Compound; Symmetry; System; Theory; Result
Th2Pd; I4/mcm; -; r2SCAN; "plasma energy ħω_p along a 3.9 eV; ħω_p,c 3.8 eV"
Ga2Te2Se; Cc; free holes; HSE06+SOC; "S at carrier concentration 1e+18 cm⁻³ and T = 300 K 399 uV/K; S at carrier concentration 1e+19 cm⁻³ and T = 300 K 216 uV/K; S at carrier concentration 1e+20 cm⁻³ and T = 300 K 98 uV/K; S at carrier concentration 1e+21 cm⁻³ and T = 300 K 36 uV/K"